Task: estimate the r²SCAN+D3(BJ) result for ordered NbWS3.5Se0.5 (P3m1).
Answer: unit-cell parameter a 3.260 Å and length of lattice vector c 24.71 Å